Computed values

## hexagonal TaN (space group P-62m), ε phase, uniaxial tension along [10-10], other stresses relaxed
r2SCAN meta-GGA results
stiffness of the softest long-wavelength acoustic mode at a tensile strain of 17.5%: 39.9 GPa

## rutile GeO2, Sn_i migration, path: the lowest for long-range travel along one line, charge +4
r2SCAN meta-GGA results
remark: not checked against measurements
activation energy for migration under hydrostatic strain, volume change -1.5%: 2.387 eV
activation energy for migration under hydrostatic strain, volume change +1.5%: 2.360 eV
activation energy for migration under -2% biaxial strain in the (001) plane: 2.492 eV
activation energy for migration under +2% biaxial strain in the (001) plane: 2.061 eV
minimum hopping barrier among orientations at ε = -1% under uniaxial stress σ ∥ [100]: 2.462 eV
minimum hopping barrier among orientations at ε = +1% under uniaxial stress σ ∥ [100]: 2.393 eV

## ZnO, copper replacing zinc next to indium replacing zinc, charge +1, spin 1/2, about C1 symmetry, nucleus: Cu with 4 O at 1.91 to 2.14 Å, part of the defect and with the most spin
HSE06 hybrid DFT results
remark: not checked against measurements
⁶³Cu NQCC (eQV_zz/h): 126 MHz
electric field gradient asymmetry parameter: 0.05

## bare Ir(111), Ti atom (bonded to 4 Br, and to 4 Ir of the surface) of intact adsorbed TiBr4, coverage 0.98 per nm²
r2SCAN ΔSCF on r2SCAN+rVV10 geometries results
remark: not checked against measurements; less sure for a transition metal in a compound
XPS chemical shift of Ti 2p3/2 vs. Ti bonded to 4 Br in TiBr4(g) (adsorbate-free surface work function added): -3.47 eV
initial-state Ti 2p3/2 binding energy shift (vs. Ti bound to 4 Br in gaseous TiBr4, work function of the adsorbate-free surface added): -0.55 eV
final-state (FS) term of the Ti 2p3/2 CLS (ref. Ti bound to 4 Br in TiBr4 gas, adsorbate-free surface WF added): -2.92 eV